Simulation summary

formula & case & functional & remark & effective piezoelectric coefficient d$_{33}$,f of a clamped film along the film normal [pm/V] \\
\hline
polar orthorhombic (Pca21) HfO$_2$ with Gd on 12.5% of the cation sites and compensating vacancies on 3.12% of the O sites & (111) film at +2% biaxial strain, one quasi-random Hf28Gd4O62 cell, single domain, axis 1 the long one and 3 along the polarization as counted from fluorite & PBEsol & not checked against measurements; functionals disagree widely & 9.38 \\